Simulation summary

the study of adsorption in BEEF-vdW (on RPBE's structures) run on (101̄4) Zr₂TiN surface (R3̄m, No. 166), slab: large finished: BEEF-vdW ensemble spread of the H* binding energy = 0.14 eV
the study of adsorption in BEEF-vdW (on RPBE's structures) run on (101̄4) ordered Hf₀.₅Ti₀.₅C surface (R3̄m, No. 166) finished: BEEF-vdW ensemble spread of the H* binding energy = 0.12 eV, Bayesian error estimate for the OH adsorption energy (BEEF-vdW) = 0.33 eV, BEEF-vdW ensemble uncertainty in the adsorption energy difference between H and OH = 0.39 eV